Computed values

At the r2SCAN level, the (10-1) face of AgCa5O6 [#12] (outermost layer O, subsurface Ca5AgO4, from the bulk band edges) shows an electron affinity of 3.62 eV.
According to r2SCAN+rVV10, the (0001) face of gallium monosulfide [#166] (outermost layer S, subsurface Ga, from the bulk band edges) has an electron affinity of 3.81 eV.
At the r2SCAN+U level, the (111) face of MnCaF6 [#225] (outermost layer a half-occupied layer of Ca, subsurface 3 F, from the bulk band edges) shows an electron affinity of 5.42 eV.
According to HSE06, the (001) face of TlKBr4 [#52] (outermost layer 2 Br, subsurface TlBr2, from the bulk band edges) has an electron affinity of 5.00 eV.
At the HSE06 level, the (310) surface of Sr5TeSe4 [I4/m] (ending in Sr over Sr3TeSe4, from the bulk band edges) shows an electron affinity of 2.12 eV.
According to r2SCAN, the (001) surface of PrMoO4Br [P-1] (ending in O over Br and Mo, from the bulk band edges) (remark: 4f levels left out) has an electron affinity of 5.20 eV.
According to HSE06, the (110) surface of Cu2In2SeS3 [C2] (ending in Se over In, from the bulk band edges) has an electron affinity of 4.54 eV.
According to HSE06, the (001) surface of Ti9O17 [P-1] (ending in O over Ti2O, from the bulk band edges) has an electron affinity of 3.22 eV.